OH-terminated amorphous HfO₂ (6.7 OH nm⁻²), reaction O-H* + HfCl4 → O-HfCl3* + HCl at a full inhibitor layer of aniline (bound by aniline + OH* → C6H6N* + H2O; 4.2 per nm²), less one molecule per cell,, 1.19 nm² supercell; r2SCAN+rVV10 (remark: not checked against measurements; from a constrained structure, not a true saddle; one patch of a glass that a learned potential made; the top may be a constrained point on the way into the layer); ΔE‡ relative to the separated reactants -0.46 eV; inhibitor-induced shift in transition-state energy (inhibited minus uninhibited surface, each at its best site) 1.19 eV
OH-terminated amorphous SiO₂ (4.1 OH nm⁻²), reaction Mo(CO)6 → Mo(CO)5* + CO at a full inhibitor layer of acetic acid (bound by AcOH + OH* → C2H3O2* + H2O; 3.4 per nm²), 1.45 nm² supercell; ωB97M-V//r2SCAN+rVV10 (remark: not checked against measurements; one patch of a glass that a learned potential made; the slab has a lower form); ΔE‡ relative to the separated reactants 0.57 eV; activation barrier relative to the adsorbed state 1.32 eV; inhibitor-induced shift in transition-state energy (inhibited minus uninhibited surface, each at its best site) 0.36 eV; energy change of reaction from isolated reactants to adsorbed products 0.17 eV; overall reaction energy, separated reactants to separated products 0.41 eV
bare tungsten(110), reaction Mo(NMe2)4 → Mo(NMe2)3* + NMe2* (Mo(NMe2)4 = tetrakis(dimethylamido)molybdenum) at a full inhibitor layer of bis(dimethylamino)dimethylsilane (bound by SiMe2(NMe2)2 → SiC4H12N* + C2H6N*; 1.3 per nm²), less one molecule per cell,, 1.48 nm² supercell; r2SCAN+rVV10 (remark: not checked against measurements; the inhibitors move aside, over an unknown barrier); ΔE‡ relative to the separated reactants -3.03 eV; activation barrier relative to the adsorbed state 0.26 eV; inhibitor-induced shift in transition-state energy (inhibited minus uninhibited surface, each at its best site) 1.78 eV; energy change of reaction from isolated reactants to adsorbed products -3.69 eV
OH-terminated amorphous Al₂O₃ (7.2 OH nm⁻²), reaction AlMe3 → AlMe2* + Me* (AlMe3 = trimethylaluminium) at a full inhibitor layer of bis(dimethylamino)dimethylsilane (bound by SiMe2(NMe2)2 + H* → SiC4H12N* + C2H7N; 1.8 per nm²), 1.11 nm² supercell; rev-vdW-DF2//r2SCAN+rVV10 (remark: not checked against measurements; from a constrained structure, not a true saddle; one patch of a glass that a learned potential made; the slab has a lower form; the true top may be higher); ΔE‡ relative to the separated reactants -0.12 eV; activation barrier relative to the adsorbed state 1.36 eV; inhibitor-induced shift in transition-state energy (inhibited minus uninhibited surface, each at its best site) 0.92 eV
bare ruthenium(0001), reaction Ru(tmm)(CO)3 → C7H5O3Ru* + H* (by C-H scission; Ru(tmm)(CO)3 = tricarbonyl(trimethylenemethane)ruthenium) at a full inhibitor layer of benzenethiol (bound by PhSH → C6H5* + S* + ½ H2; 1.9 per nm²), 1.57 nm² supercell; optB88-vdW//r2SCAN+rVV10 (remark: not checked against measurements; the inhibitors move aside, over an unknown barrier); ΔE‡ relative to the separated reactants 1.03 eV; activation barrier relative to the adsorbed state 1.74 eV; inhibitor-induced shift in transition-state energy (inhibited minus uninhibited surface, each at its best site) 3.76 eV; energy change of reaction from isolated reactants to adsorbed products 0.69 eV
hybrid organosilica glass (SiCOH) with CH₂ substituted for one in four bridging oxygens (simulation cell Si₃₂C₁₆O₄₈H₃₂), reaction Si-C + HCl → Si-Cl + H-C of one molecule with one Si-C bond, scission of a representative 1.85 Å bond, with 2 O and 2 C around the attacked silicon and 2 H and 2 Si around the leaving carbon, whose other bonds lie 110°, 110° and 111° from it; r2SCAN on r2SCAN+rVV10 geometries (remark: barely checked against measurements; the glass is a bond-switching model; probably about 0.2 eV too low, to judge by coupled cluster on molecules); E(TS) − E(free molecule) − E(empty glass) 1.78 eV; activation energy relative to the molecule's lowest-energy state next to the bond 2.05 eV
amorphous Si3N4 with 4.3 NH2 and 4.3 NH per nm², reaction N-H* + MoO2Br2 → N-MoO2Br* + HBr at a full inhibitor layer of acetic acid (bound by AcOH + NH2* → C2H3O2* + NH3; 4.3 per nm²), less one molecule per cell,, 1.16 nm² cell; HSE06-D3(BJ)//r2SCAN+rVV10 (remark: not checked against measurements; its edge-sharing tetrahedra may be unusually reactive; one patch of a glass that a learned potential made; the slab has a lower form); ΔE‡ relative to the separated reactants -0.18 eV; activation barrier relative to the adsorbed state 1.31 eV; inhibitor-induced shift in transition-state energy (inhibited minus uninhibited surface, each at its best site) 1.01 eV; energy change of reaction from isolated reactants to adsorbed products -0.52 eV; overall reaction energy, separated reactants to separated products -0.15 eV
clean TiN (100) facet, reaction [C2H3O2]* + RuCp2 → C5H5* + [C2H3O2]Ru(C5H5)* (RuCp2 = bis(cyclopentadienyl)ruthenium) at a full inhibitor layer of acetic acid (bound by AcOH → C2H3O2* + ½ H2; 5.6 per nm²), 1.78 nm² supercell; rev-vdW-DF2//r2SCAN+rVV10 (remark: not checked against measurements; from a constrained structure, not a true saddle); ΔE‡ relative to the separated reactants 3.75 eV; activation barrier relative to the adsorbed state 4.16 eV
bare cobalt(0001), reaction [C6H17N2Si]* + HfCl4 → Cl* + [C6H17N2Si]HfCl3* at a full inhibitor layer of bis(dimethylamino)dimethylsilane (bound by SiMe2(NMe2)2 → SiC6H17N2* + ½ H2; 0.7 per nm²), 1.47 nm² supercell; rev-vdW-DF2//r2SCAN+rVV10 (remark: not checked against measurements; from a constrained structure, not a true saddle); ΔE‡ relative to the separated reactants -0.49 eV; activation barrier relative to the adsorbed state 1.55 eV
bare copper(111), reaction Ru(EtCp)2 → C14H17Ru* + H* (by C-H scission; Ru(EtCp)2 = bis(ethylcyclopentadienyl)ruthenium) at a full inhibitor layer of butylamine (bound by BuNH2 → C4H10N* + ½ H2; 6.1 per nm²), 1.48 nm² supercell; r2SCAN+rVV10 (remark: not checked against measurements; a surface atom is drawn up, over an unknown barrier; an inhibitor lifts off the surface, over an unknown barrier; from a constrained structure, not a true saddle; includes a rearrangement of the surface); ΔE‡ relative to the separated reactants 2.97 eV; activation barrier relative to the adsorbed state 3.39 eV; inhibitor-induced shift in transition-state energy (inhibited minus uninhibited surface, each at its best site) 3.02 eV
OH-terminated amorphous TiO₂ (4.1 OH nm⁻²), reaction O-H* + MoCl5 → O-MoCl4* + HCl at a full inhibitor layer of 3-hexyne (bound by hexyne + H* → C6H11*; 2.7 per nm²), 1.46 nm² supercell; HSE06-D3(BJ)//r2SCAN+rVV10 (remark: not checked against measurements; from a constrained structure, not a true saddle; one patch of a glass that a learned potential made); ΔE‡ relative to the separated reactants -0.59 eV; activation barrier relative to the adsorbed state 0.71 eV; inhibitor-induced shift in transition-state energy (inhibited minus uninhibited surface, each at its best site) 0.53 eV